Computed values

| Compound | Case | Method | Remark | Closest O(ads)–Mo(surf) contact [angstrom] | d(O–H) in the adsorbate [angstrom] |
|---|---|---|---|---|---|
| H2O/Mo(110) with 1.7 preadsorbed C6H5C2H5 per nm² | 1.75 nm² cell, PhEt: ethylbenzene | rev-vdW-DF2 | the search may have missed a lower arrangement of the layer | 2.37 | 0.99 |